Computed values

According to r2SCAN+SOC, LaPtGa$_3$ (100) (space group I4mm) (t$_{film}$ = 8.7 Å) has an electronic density of states near the Fermi level (within about 0.2 eV) of 0.554 states/eV per atom.
At the hybrid DFT (HSE06) level, a Cu atom occupying a Mg lattice site (site 2 of 5) in Mg$_{15}$Sb (space group P$\bar{6}$m2) (1 out of 45) shows an electronic density of states near the Fermi level (within about 0.4 eV) of 0.330 states/eV per atom.
At the DFT (PBEsol) level, Co$_3$CuAl$_2$ (11$\bar{2}$0) (space group P3m1) (t$_{film}$ = 7.8 Å) shows an electronic density of states near the Fermi level (within about 0.2 eV) of 0.920 states/eV per atom, a spin polarization near E$_F$ of -46.22 % and a maximum site-projected spin moment of 1.497 μ_B.
According to HSEsol, distorted perovskite CaHfS$_3$ (100) (t$_{film}$ = 7.0 Å) has a calculated band gap of 2.89 eV.
At the DFT-LDA level, a neutral Co-on-Mg antisite in MgCo$_6$GaC$_2$ (space group Fm$\bar{3}$m) (calculated in a cell of 40 atoms) (remark: doubtful) shows a net μ$_{spin}$ per cell of 7.823 μ_B.
At the DFT (PBEsol) level, EuRu$_2$P$_2$ (space group I4/mmm) shows a length of lattice vector a of 4.024 Å and a lattice parameter c of 9.900 Å. In experiments on it, a = 4.029, c = 10.772 Å (ThCr2Si2 type).
At the hybrid DFT (HSE06) level, a neutral Sn-on-Si antisite (site 7 of 7) in Sn$_8$Si$_7$C (space group P1) (32-atom host supercell, chemical potentials taken from the elemental phases) (remark: doubtful: it includes the strain energy of another functional's geometry) shows a formation enthalpy of 0.31 eV.
At the HSE06+D3 level, Sb$_4$Te$_3$SeBr$_4$ (space group P3m1) shows an average volume per atom of 32.7 Å^3/atom.
According to DFT (PBEsol), Ru$_2$CoNiAl$_4$ (100) (space group I4/mmm) (t$_{film}$ = 8.3 Å) has a surface energy per unit area of 2.33 J m⁻².
At the mBEEF level, a C atom occupying an O lattice site (site 3 of 3) in Ru$_2$O$_5$ (space group C2/c) (1 out of 20) shows an electronic density of states near the Fermi level (within about 0.4 eV) of 0.578 states/eV per atom.
At the PBEsol0 level, a neutral B vacancy in Li2BF5 (space group I41/amd) (32-atom cell) (remark: doubtful: the cell, or its vacuum, may be too small for this result) shows a calculated maximum bandgap in the neighbourhood of the Fermi energy of 6.799 eV, a calculated electronic gap between occupied and empty levels of 0.000 eV, a net μ$_{spin}$ per cell of 1 μ_B and a maximum site-projected spin moment of 0.318 μ_B.
According to hybrid DFT (HSE06), a neutral S-on-Ge antisite in GeSH$_2$ (space group Cm) (calculated in a cell of 36 atoms) has a calculated electronic gap between occupied and empty levels of 1.233 eV, a net μ$_{spin}$ per cell of 2 μ_B and a maximum site-projected spin moment of 0.508 μ_B.
At the DFT (PBEsol) level, ScZr4Co5 (space group P4/mmm) shows a magnetization M of 0.35 μB per atom.
At the DFT (r2SCAN) level, a neutral Zn vacancy in CaCu$_2$Zn$_2$ (space group I4/mmm) (25-atom host supercell, chemical potentials taken from the elemental phases) shows a formation enthalpy of 1.03 eV.
At the PET-MAD-S 1.6 (machine-learned potential) level, Pd$_2$CuAl (100) (space group I4/mmm) (t$_{film}$ = 6.0 Å) shows a surface energy per unit area of 1.69 J m⁻².
According to hybrid DFT (HSE06), a neutral Cu vacancy in RhCu (space group P4/nmm) (calculated in a cell of 32 atoms) has an electronic density of states near the Fermi level (within about 0.4 eV) of 0.596 states/eV per atom.
At the DFT (PBEsol) level, a C atom occupying a P lattice site (site 2 of 2) in InGa$_2$PAs$_2$ (space group P3m1) (1 out of 8) (remark: doubtful) shows a net μ$_{spin}$ per cell of 0.384 μ_B and a maximum site-projected spin moment of 0.023 μ_B.
At the rVV10 level, Sn$_2$Se$_3$ (space group P$\bar{3}$m1) shows a compression modulus of 41 GPa.
At the LDA+U level, Mg$_3$V$_2$O$_8$ (0001) (space group R$\bar{3}$m) (t$_{film}$ = 4.6 Å) (remark: doubtful: it includes the strain energy of another functional's geometry) shows a surface energy per unit area of 2.33 J m⁻².
At the SOGGA level, a (100)-oriented film of MnGe$_4$Se$_5$ (~9 Å thick) shows an electron affinity of 3.71 eV.
At the AM05 level, CsY$_2$Br$_7$ (space group Cmmm) shows an E$_{form}$ of -1.91 eV atom⁻¹.
At the DFT (PBEsol) level, Ta2CrRu3 (space group R-3m) shows an electronic density of states near the Fermi level (within about 0.4 eV) of 1.034 states/eV per atom.
At the DFT (PBEsol) level, a neutral Ga vacancy (6-fold site) in Ni6ZnGa8 (space group R-3) (30-atom cell, from the pure elements) shows a formation enthalpy of 2.34 eV.
At the hybrid DFT (HSE06) level, V substituting for Hg (site 5 of 7) in Hg7Se2Te5 (space group P1) (1 in 14) (remark: doubtful: it includes the strain energy of another functional's geometry) shows a substitutional energy of -0.94 eV.